Relaxed structures from a DFT study of TaCl5 adsorbed on bare GaAs(110)

They can include metastable forms and reference structures, such as a clean host or a free molecule. Learned potentials proposed many of the starting structures, and made any amorphous part.

A slab (As30Cl5Ga30Ta), relaxed in r2SCAN+rVV10 with the first 24 atoms held:
66
Lattice="11.9803 0 0 0 11.2952 0 0 0 29" pbc="T T F"
As 1.997 1.584 5
As 5.99 1.583 5.001
As 9.984 1.584 5
As 1.997 7.231 5
As 5.99 7.231 5
As 9.984 7.231 5
Ga 0 0.397 5.671
Ga 3.993 0.396 5.671
Ga 7.987 0.396 5.671
Ga 0 6.044 5.671
Ga 3.993 6.044 5.671
Ga 7.987 6.044 5.671
Ga 1.996 2.787 7.159
Ga 5.99 2.787 7.159
Ga 9.984 2.787 7.159
As 0 4.211 7.239
As 3.993 4.21 7.239
As 7.987 4.21 7.239
Ga 1.997 8.434 7.158
Ga 5.99 8.434 7.159
Ga 9.984 8.434 7.158
As 0 9.858 7.238
As 3.994 9.858 7.238
As 7.987 9.858 7.238
As 1.995 1.425 9.225
As 5.99 1.427 9.24
As 9.985 1.425 9.226
Ga -0.001 5.642 9.226
Ga 3.987 5.657 9.224
Ga 7.993 5.657 9.224
As 1.988 7.078 9.223
As 5.99 7.08 9.237
As 9.992 7.078 9.223
Ga 0 11.283 9.237
Ga 3.987 11.284 9.247
Ga 7.993 11.284 9.247
Ga 5.99 2.931 11.198
As -0.001 4.216 11.214
As 3.95 4.237 11.228
As 8.03 4.237 11.229
As -0.001 9.849 11.233
As 3.984 9.826 11.212
As 7.994 9.827 11.213
Ga 1.976 2.769 11.295
Ga 10.003 2.768 11.295
Ga 1.99 8.414 11.3
Ga 5.989 8.416 11.326
Ga 9.988 8.414 11.3
Ga 11.979 0.397 12.795
Ga -0.001 6.039 12.796
Ga 3.987 6.059 12.813
Ga 7.992 6.059 12.813
Ga 3.88 0.198 12.953
Ga 8.098 0.198 12.955
As 5.989 1.452 13.164
As 1.973 1.608 13.448
As 10.005 1.607 13.449
As 1.986 7.238 13.476
As 5.989 7.225 13.494
As 9.993 7.238 13.476
Cl 4.294 10.474 15.097
Cl 7.68 10.473 15.099
Ta 5.987 0.945 15.755
Cl 4.3 2.406 16.182
Cl 7.676 2.403 16.185
Cl 5.982 11.173 17.793

A slab (As30Cl5Ga30Ta), relaxed in r2SCAN+rVV10 with the first 24 atoms held:
66
Lattice="11.9803 0 0 0 11.2952 0 0 0 29" pbc="T T F"
As 1.997 1.584 5
As 5.99 1.583 5.001
As 9.984 1.584 5
As 1.997 7.231 5
As 5.99 7.231 5
As 9.984 7.231 5
Ga 0 0.397 5.671
Ga 3.993 0.396 5.671
Ga 7.987 0.396 5.671
Ga 0 6.044 5.671
Ga 3.993 6.044 5.671
Ga 7.987 6.044 5.671
Ga 1.996 2.787 7.159
Ga 5.99 2.787 7.159
Ga 9.984 2.787 7.159
As 0 4.211 7.239
As 3.993 4.21 7.239
As 7.987 4.21 7.239
Ga 1.997 8.434 7.158
Ga 5.99 8.434 7.159
Ga 9.984 8.434 7.158
As 0 9.858 7.238
As 3.994 9.858 7.238
As 7.987 9.858 7.238
As 1.997 1.427 9.24
As 5.991 1.425 9.226
As 9.983 1.425 9.226
Ga 7.987 5.642 9.226
Ga 3.999 5.658 9.224
Ga 11.974 5.658 9.224
As 1.997 7.081 9.237
As 5.999 7.078 9.223
As 9.975 7.078 9.222
Ga 3.999 11.284 9.248
Ga 7.987 11.284 9.237
Ga 11.974 11.283 9.248
Ga 1.997 2.933 11.196
As 4.037 4.239 11.228
As 7.987 4.217 11.214
As 11.937 4.239 11.228
As 4.003 9.826 11.215
As 7.987 9.849 11.233
As 11.971 9.826 11.215
Ga 6.01 2.77 11.294
Ga 9.964 2.77 11.294
Ga 1.997 8.417 11.327
Ga 5.996 8.414 11.301
Ga 9.978 8.414 11.301
Ga 7.987 0.397 12.794
Ga 7.987 6.039 12.796
Ga 3.999 6.06 12.814
Ga 11.975 6.06 12.814
Ga 4.107 0.2 12.956
Ga 11.867 0.2 12.956
As 1.997 1.451 13.155
As 6.014 1.609 13.448
As 9.959 1.609 13.447
As 1.997 7.226 13.496
As 6.001 7.239 13.477
As 9.973 7.239 13.477
Cl 0.305 10.503 15.114
Cl 3.688 10.503 15.114
Ta 1.997 0.984 15.753
Cl 0.309 2.45 16.157
Cl 3.683 2.451 16.158
Cl 1.996 11.237 17.804

A slab (As30Cl5Ga30Ta), relaxed in r2SCAN+rVV10 with the first 24 atoms held:
66
Lattice="11.9803 0 0 0 11.2952 0 0 0 29" pbc="T T F"
As 1.997 1.584 5
As 5.99 1.583 5.001
As 9.984 1.584 5
As 1.997 7.231 5
As 5.99 7.231 5
As 9.984 7.231 5
Ga 0 0.397 5.671
Ga 3.993 0.396 5.671
Ga 7.987 0.396 5.671
Ga 0 6.044 5.671
Ga 3.993 6.044 5.671
Ga 7.987 6.044 5.671
Ga 1.996 2.787 7.159
Ga 5.99 2.787 7.159
Ga 9.984 2.787 7.159
As 0 4.211 7.239
As 3.993 4.21 7.239
As 7.987 4.21 7.239
Ga 1.997 8.434 7.158
Ga 5.99 8.434 7.159
Ga 9.984 8.434 7.158
As 0 9.858 7.238
As 3.994 9.858 7.238
As 7.987 9.858 7.238
Ga 0.006 0.01 9.223
Ga 7.98 0.01 9.223
As 2.005 1.431 9.223
As 5.981 1.431 9.223
As 9.983 1.433 9.237
Ga 0.006 5.636 9.249
Ga 3.993 5.636 9.238
Ga 7.98 5.636 9.248
As 1.997 7.073 9.225
As 5.988 7.072 9.225
As 9.983 7.074 9.238
Ga 3.993 11.29 9.225
As 0.007 4.179 11.216
As 3.992 4.201 11.234
As 7.976 4.179 11.215
Ga 9.982 8.58 11.194
As 0.042 9.885 11.228
As 3.992 9.865 11.213
As 7.943 9.885 11.227
Ga 2.001 2.766 11.302
Ga 5.983 2.766 11.302
Ga 9.982 2.768 11.327
Ga 2.016 8.417 11.294
Ga 5.969 8.417 11.294
Ga 0.004 0.411 12.814
Ga 3.992 0.391 12.796
Ga 7.979 0.411 12.813
Ga 3.991 6.045 12.795
Ga 0.111 5.847 12.957
Ga 7.871 5.847 12.955
As 9.981 7.1 13.156
As 2.018 7.257 13.448
As 5.964 7.257 13.447
As 2.006 1.59 13.477
As 5.979 1.59 13.477
As 9.982 1.576 13.495
Cl 8.286 4.848 15.109
Cl 11.67 4.845 15.11
Ta 9.98 6.622 15.75
Cl 8.294 8.089 16.16
Cl 11.669 8.083 16.163
Cl 9.974 5.576 17.799
